Calculated properties

At the rev-vdW-DF2 level, Nb on W's site beside a vacancy of Se in free-standing monolayer 2H-WSe2 (remark: a carrier spreads over the cell; not checked against measurements) shows a pair binding energy (neutral defects, > 0 is attractive) of 0.04 eV.
At the HSE06 level, carbon-for-sulfur substitution paired with a neighbouring sulfur vacancy within the same sulfur sublayer of free-standing 1L 2H-MoS2 (remark: not checked against measurements) shows a pair binding energy (neutral defects, > 0 is attractive) of -0.06 eV.
At the r2SCAN+rVV10 level, the N_S–V_S complex with the vacancy across the layer in free-standing monolayer 2H-WS2 (remark: not checked against measurements) shows a pair binding energy (neutral defects, > 0 is attractive) of 0.46 eV.
At the rev-vdW-DF2 level, Ta substitution at Mo paired with a neighbouring H adatom, free-standing 2D 2H-MoSe2 (remark: the same atoms are lower as another defect; not checked against measurements) shows a pair binding energy (neutral defects, > 0 is attractive) of 1.25 eV.